| compound | system | method | remark | result |
|---|---|---|---|---|
| an uncharged 180° domain wall in an NbOI2-type monolayer of NbOCl2 | at +2% strain along the metal-oxygen chain axis with the other axis held, started within a pair of chains, two walls per 4 cells | DFT-PBEsol | not checked against measurements; the wall may be at a saddle, and functionals differ widely | wall energy (negative if stripes are preferred) 1.48 meV/Å; wall width (from the steepest gradient between rows) 3.0 Å; peak polar displacement between the walls as a share of the uniform layer's 1 |
| an uncharged 180° domain wall in an NbOI2-type monolayer of NbOI2 | started between two pairs of chains, two walls per 4 cells | r²SCAN+rVV10 | not checked against measurements; the wall may be at a saddle, and functionals differ widely | wall energy (negative if stripes are preferred) 0.05 meV/Å; wall width (from the steepest gradient between rows) 4.4 Å; peak polar displacement between the walls as a share of the uniform layer's 1 |
| uncharged 180° domain wall in a CuInP2S6-type monolayer of CuInP2S6 | started between two rows of mobile ions, two walls per 4 cells | r²SCAN+rVV10 | not checked against measurements; the wall may be at a saddle, and functionals differ widely | wall energy (negative if stripes are preferred) -7.76 meV/Å; wall width (from the steepest gradient between rows) 5.3 Å; peak polar displacement between the walls as a share of the uniform layer's 1.01 |
| uncharged 180° domain wall in an SnS-type monolayer of GeSe | started on a row with an upper metal, two walls per 10 cells | DFT (LDA) | not checked against measurements; the walls overlap; the wall may be at a saddle, and functionals differ widely | wall energy (negative if stripes are preferred) 29.51 meV/Å; peak polar displacement between the walls as a share of the uniform layer's 0.80 |
| uncharged 180° domain wall in an SnS-type monolayer of SnSe | at -2% strain along the armchair axis with the other axis held, started on a row with an upper metal, two walls per 6 cells | r²SCAN+rVV10 | not checked against measurements; the wall may be at a saddle, and functionals differ widely | wall energy (negative if stripes are preferred) 27.96 meV/Å; peak polar displacement between the walls as a share of the uniform layer's 0.44 |
| uncharged 180° domain wall in an SnS-type monolayer of SnS | started on a row with an upper metal, two walls per 6 cells | r²SCAN+rVV10 | not checked against measurements; the wall may be at a saddle, and functionals differ widely | wall energy (negative if stripes are preferred) 58.20 meV/Å; peak polar displacement between the walls as a share of the uniform layer's 0.98 |